Calculated properties

Calculations on SnSiGe2 (space group P3m1) (+1.5% uniaxial strain along [1-100]) with GFN1-xTB (tight binding) yield an E_strain of 1.324 meV/atom and a σ (uniaxial, tension positive) of 1.129 GPa. With r²SCAN, we obtain for ZnSe a ρ_calc of 5.266 g cm⁻³, an average nearest-neighbour interatomic distance of 2.454 Å, a lattice constant a of 5.668 Å and a mean distance between the selenium site and the 4 closest atoms of 2.454 Å. In experiments on it, the density is 5.28 g/cm³ (sphalerite) and a = 5.67 Å (cubic). With r²SCAN, we obtain for ScTa (space group P-3m1) (on the lattice of TiTa) an average nearest-neighbour interatomic distance of 2.905 Å and a mean distance between the scandium site and the 12 closest atoms of 2.954 Å. Calculations on TaSe2 (space group #194) (under 4 GPa pressure) with PBE+D3(BJ) yield a c-axis resistivity–mean free path product of 29.64 10⁻¹⁶ Ω m².